DFT results

r²SCAN shifted to the HSE06 gap run on SrCu4S3 [Cmcm] finished: refractive index at long wavelengths = 2.90, electronic permittivity = 8.41, refractive index at 589 nm = 3.12, birefringence at long wavelengths = 0.249, birefringence at 589 nm = 0.219, onset of direct absorption at 1 per μm = 1.38 eV
r2SCAN run on Sr₃Pd₃Al₈ intermetallic [Immm] finished: permittivity at 633 nm (ε1) = -5.5, permittivity at 633 nm (ε2) = 19
r2SCAN run on CaRh₆Si₄ (calcium rhodium silicide) [P6̄m2] finished: mean Bader charge (Ca) = 1.40 e, mean Bader charge (Rh) = -0.71 e, mean Bader charge (Si) = 0.71 e
r²SCAN+rVV10 run on CaLaY₂Sb₄ (calcium lanthanum yttrium antimonide) [P2/m] finished: quadrupole coupling size (La) = 3.25 MHz, highest NQR line (La) = 0.696 MHz
r2SCAN run on BaZn4Sn12 [Im-3] finished: permittivity at 633 nm (ε1) = -13, permittivity at 633 nm (ε2) = 26
HSE06 run on Cs3RbK2As2 [P3m1] finished: calculated band gap = 0.63 eV
r²SCAN+U run on Cs₂InPu₃O₁₂ (cesium indium plutonium oxide) [C2/m] finished: mean Bader charge (Cs) = 0.93 e, mean Bader charge (In) = 2.05 e, mean Bader charge (Pu) = 2.74 e, mean Bader charge (O) = -1.01 e
r2SCAN run on Zr₂Ni₂Sn intermetallic [P4/mbm] finished: electrons per atom (filled shells, Zr 4d) = 3.2, band centre from the Fermi level (filled shells, Zr 4d) = -2.51 eV, electrons per atom (filled shells, Ni 3d) = 8.8, band centre from the Fermi level (filled shells, Ni 3d) = -2.28 eV, electrons per atom (filled shells, Sn 5s) = 1.3, band centre from the Fermi level (filled shells, Sn 5s) = -8.37 eV
r²SCAN+rVV10 run on IrIn₆Bi₂ intermetallic [Amm2] finished: states at the Fermi level = 0.44 per eV per atom
r2SCAN run on VNiB (vanadium nickel boride) [Cmcm] finished: colour CIELAB (L*) = 80, colour CIELAB (a*) = -1, colour CIELAB (b*) = -2, colour CIELAB (C*) = 2
r2SCAN run on Ag₃Zn₁₂Ga intermetallic [P4/mmm] finished: states at the Fermi level per eV per atom of its element (Ag 4d) = 0.057, states at the Fermi level per eV per atom of its element (Zn 3d) = 0.009, states at the Fermi level per eV per atom of its element (Ga 4s) = 0.097, states at the Fermi level per eV per atom of its element (Ga 4p) = 0.35
r2SCAN run on Rb₂Hf(PO₄)₂ [P3̄] finished: cohesive energy with spin-orbit coupling = 5.68 eV/atom
r2SCAN run on La₂PdN (lanthanum palladium nitride) [Cmcm] finished: reflectance (450 nm) = 34 %, reflectance (550 nm) = 39 %, reflectance (633 nm) = 47 %, reflectance (650 nm) = 47 %
r2SCAN run on Co₃Zn₂₂ intermetallic [C2/m] finished: net moment = 0.00 μB/atom
r2SCAN run on ZrRh3B [Pm-3m] finished: states at the Fermi level = 0.017 per eV per atom
r2SCAN run on BiPd3O6 [Cmmm] finished: permittivity at 633 nm (ε1) = 7.7, permittivity at 633 nm (ε2) = 10